Computed values

At the RPBE level, the C54 TiSi2 (101) twin boundary with Al substituting for Ti (1.24 solute atoms per nm², with a the shortest axis and c the longest) (remark: not checked against measurements) shows a lowest segregation energy relative to the same kind of site in bulk TiSi2 (negative if bound) of -0.22 eV.